Computed values

tetragonal AgIn3As2S2 in P-4m2, P_As center, 1/8 substitution by PET-OMat-S (machine-learned potential) => substitution energy 0.0 eV
tetragonal FeMoO4Cl in P4/nmm, freestanding sheet, 2 layers thick by r2SCAN+rVV10 (remark: not the ground state) => cleaving energy 0.5 J m⁻²
monoclinic Ag2Zn3Al2 in C2/m, B_i^× center, 28 atoms per supercell by SOGGA => DOS within ~0.4 eV of E_F 0.316 states/eV per atom
orthorhombic Na2CoSe2 in Ibam by PBEsol+DMFT (remark: not the ground state) => largest persistent d-electron local moment in the paramagnet 1.834 Bohr magnetons, highest instantaneous on-site magnetic moment of the d electrons 2.062 Bohr magnetons
tetragonal Y2ScAg in P4/mmm by PBEsol (remark: without LO-TO splitting) => highest-frequency Γ mode without LO–TO splitting 177 cm-1
tetragonal BaMoFeP2 in I-4m2 by PBEsol (remark: without LO-TO splitting) => highest-frequency Γ mode without LO–TO splitting 403 cm-1
wolframite-type MgWO4 in P2/c, Y substituting for Mg, 1 in 4 by PBEsol (remark: doubtful: differences from other cells or methods may come from unequal k-meshes, smearings or other settings) => maximum local spin moment 0.200 Bohr magnetons
Ga6P2As3Sb in Cm, (010) surface, 17.9 Å film by r2SCAN => electron affinity (EA) 3.8 eV
tetragonal strontium hafnium oxide, Mg_Sr center, 1/6 substitution by HSE06 (remark: doubtful: the cell's symmetry or starting geometry may have kept it from a lower structure) => substitution energy 2.9 eV
cubic polonium(IV) oxide (PoO2) in Fm-3m by r2SCAN+rVV10 => calculated max. energy gap near E_F 1.917 eV, calculated energy of the lowest unoccupied state relative to the highest occupied state 1.917 eV
CuAl4 in R-3m, (10-11) surface, 12.1 Å film by r2SCAN => surface energy γ 1.0 J m⁻²
tetragonal SrPdP in I41md, O_P center, 1/10 substitution by r2SCAN => substitution energy -0.2 eV
orthorhombic Pd6Au5In in Immm by r2SCAN => a 4.260 angstrom, length of lattice vector b 7.249 angstrom, c 12.72 angstrom, crystallographic density D_x 14.70 g/cm³, mean nearest-neighbor separation 2.774 angstrom, shortest nearest-neighbor distance 2.759 angstrom
BaSrSe2O8 in R-3, N substituting for O (4-fold site), 12.5% N by vdW-DF-cx => total magnetic moment per cell 1 Bohr magnetons, maximum local spin moment 0.543 Bohr magnetons
orthorhombic CuSn2 in Pnma by PBEsol => formation energy per atom 0.0 eV per atom
Ta5Mo4Ni in P4/mmm, (101) surface, 9.4 Å film by r2SCAN => DOS within ~0.2 eV of E_F 0.930 states/eV per atom
monoclinic Ba2P7Br in P21/m, I_Br center, 1/4 substitution by r2SCAN => a 6.383 angstrom, length of lattice vector b 6.942 angstrom, c 12.03 angstrom, average nearest-neighbor distance at the 14-coordinate dopant site 3.774 angstrom, ΔV/V (per-atom volumes) 0.881 %
tetragonal LaScPt2Zn in I-4m2 by PET-OMAD-S (machine-learned potential) => atomic volume 20 Å³/atom
Cu3SbS4 in Pmn21, Ta substituting for Sb, 1 in 4 by HSEsol => DOS within ~0.4 eV of E_F 0.015 states/eV per atom
trigonal Y3ZnAl2 in P-3m1 by PBEsol (remark: without LO-TO splitting) => highest-frequency Γ mode without LO–TO splitting 275 cm-1
tetragonal Co2WSi2 in I4/mmm, (100) surface, thickness t = 7.0 Å by r2SCAN+rVV10 => surface energy γ 2.8 J m⁻²
orthorhombic CaAuIn in Pnma by LDA (VWN) => DOS within ~0.4 eV of E_F 0.469 states/eV per atom
monoclinic Tl2ReCl2Br4 in C2/m, (110) surface, thickness t = 23.0 Å by HISS (remark: not the ground state) => electron affinity (EA) 4.1 eV
rhombohedral Co2NiCu in R3m, (11-20) surface, thickness t = 3.7 Å by EAM (force field) => surface energy γ 2.1 J m⁻²